the aqueous cleavage of the B-O bond of B(OH)2-OPO(OH)2 (a cluster model of borophosphosilicate glass) by HF with H3O⁺, 3 further explicit waters, etchant at 1 mol/L, its parts already together, associative path by r2SCAN-D4/SMD//B3LYP-D4 (remark: this method missed its lab check) → overall free-energy barrier ΔG‡ (25 °C, largest climb from the reactants or any earlier minimum) 29.7 kJ/mol, log10 of the reaction rate per bond in 1/s from the Eyring equation at 25 °C with the preassociated etchant complex at 1 M 7.6
silicon nitride wet-etch step in which aqueous H3O⁺ breaks the Si-N bond of the model cluster Si(OH)2F-NHSiH3 by acid hydrolysis, with 3 extra explicit water molecules and 1 M etchant, via an associative route by r2SCAN-D4/SMD//B3LYP-D4 (remark: this method missed its lab check; ωB97M-V's Si-N barriers are far below those from measured etch rates) → overall free-energy barrier ΔG‡ (25 °C, largest climb from the reactants or any earlier minimum) 46.4 kJ/mol, common logarithm of the transition-state theory (TST) rate per bond per second in 1 molar etchant at 25 °C 4.7
reaction of HF with Ge(OH)2F–OGe(OH)3 (model compound for GeO2) that cleaves the Ge–O linkage in aqueous solution, with 3 extra explicit water molecules and 1 M etchant, via an associative route by PBE0-D3(BJ)/SMD//B3LYP-D4 (remark: this method missed its lab check) → overall free-energy barrier ΔG‡ (25 °C, largest climb from the reactants or any earlier minimum) 25.0 kJ/mol, common logarithm of the transition-state theory (TST) rate per bond per second in 1 molar etchant at 25 °C 8.4
the aqueous cleavage of the Si-N bond of Si(OH)3-NHCH3 (a cluster model of SiCN) by water (helped by H3PO4), 3 further explicit waters, etchant at 1 mol/L, associative path by LC-ωPBE-D3(BJ)/SMD//B3LYP-D4 (remark: this method missed its lab check; ωB97M-V's Si-N barriers are far below those from measured etch rates) → Gibbs free energy of activation ΔG‡ at 25 °C for the greatest climb from the reactants or any previously reached minimum (whether or not on the path) 44.9 kJ/mol, common logarithm of the transition-state theory (TST) rate per bond per second in 1 molar etchant at 25 °C 4.9